crystal; space group; system; functional; remark; result
AuAg4Zn4(110); I4/mmm, no. 139; film 12.4 angstroms in thickness; r2SCAN; -; density of states within about 0.2 eV of the Fermi energy 0.256 states/eV per atom
SrCaAg2As2; P-3m1, no. 164; neutral point defect As_Ag, 24-atom supercell; r2SCAN; -; "average outward relaxation of the first-neighbor shell around the defect 0.113 angstrom; maximum host-atom displacement 0.161 angstrom"
Y3Bi2S; P-3m1; P substituting for Bi, 1 in 8; HSE06; -; density of states within about 0.4 eV of the Fermi energy 0.249 states/eV per atom
Ba3MnSb2O6; P-3m1; -; LDA; -; magnetization M 0.36 Bohr magnetons per atom
Sc2Pt4AlSi; Amm2; (010) surface, 3.5 Å film; HSE06; doubtful; E_vac − E_F 3.48 eV
Sb4SeTe5; Imm2; -; OFR2; doubtful: it includes the strain energy of another functional's geometry; formation enthalpy 0.01 eV atom⁻¹
hexagonal Ga2S3; P61; Bi substituting for S (site 3 of 3), 1 in 18; PBEsol; -; substitutional energy 2.13 eV
In2Al5As6Sb; R3m, no. 160; -; SCAN+rVV10; -; computed E_LUMO − E_HOMO 0.000 eV
Rh3Sn; Pm-3m, no. 221; -; PBEsol; -; bulk modulus 232 GPa
Ti2GaC MAX phase(10-10); -; film 7.9 angstroms in thickness; LDA; doubtful: it includes the strain energy of another functional's geometry; γ_surf 2.90 J m-2
KNaTl2Br4; P2/m; Cd substituting for Tl (site 1 of 2), 1 in 8; PBEsol; -; "net μ_spin per cell 0.998 μB; largest single-site spin moment (m_max) 0.313 μB"
Ga3SeS2; Cm, no. 8; -; HSE06+D3(BJ); -; conduction-band effective mass 0.20 m₀